Q: What does LC-ωPBE give for an N-Ga3 dangling bond near the polar Al<sub>0.25</sub>Ga<sub>0.75</sub>N/Si<sub>3</sub>N<sub>4</sub> interfaces (0.9 Å into the Al0.25Ga0.75N from interface 2, the N face, (000-1), of Al0.25Ga0.75N against Si3N4, total charge 0, reaction: N• + H2 → N-H + H) (remark: one path at one site in one model; the released atom ends up bonded, not free; not checked against measurements)?
A: The energy at the top of the minimum-energy path relative to the unreacted neutral dangling bond and isolated H<sub>2</sub> is 0.87 eV, the final-state energy on the reaction path, measured from the unreacted neutral dangling bond and isolated H<sub>2</sub> is -0.34 eV and the reaction energy from isolated reactants to isolated products is -0.36 eV.